r2SCAN+D3(BJ) predicts that a nanosheet of monoclinic Br4 Mg1 Pb1 (space group P2/m) (1 layer) has a formation energy of -1.48 eV per atom.
r2SCAN+D3(BJ)-ATM predicts that tetragonal C2 O1 Ti6 (space group P42/mnm) has a formation energy of -1.23 eV per atom.
r2SCAN predicts that orthorhombic Bi3 In1 Se6 (space group Cmc21) has a formation energy of -0.42 eV per atom.
rVV10 predicts that a nanosheet of trigonal F1 Mn1 Se1 (space group P3m1) (1 layer) has a formation energy of -1.15 eV per atom.
r2SCAN gives orthorhombic Co4 Ni3 Pt3 (space group Cmmm) a formation energy of -0.12 eV per atom.
r2SCAN predicts that HfTiSe3Te (space group Pm) (remark: doubtful: it includes the strain energy of another functional's geometry) has a formation energy of -1.28 eV per atom.
r2SCAN predicts that triclinic In3 Te4 Tl1 Zr1 (space group P-1) has a formation energy of -0.54 eV per atom.
LDA gives rhombohedral B2 P1 Sb1 (space group R3m) (remark: doubtful: it includes the strain energy of another functional's geometry) a formation energy of 0.12 eV per atom.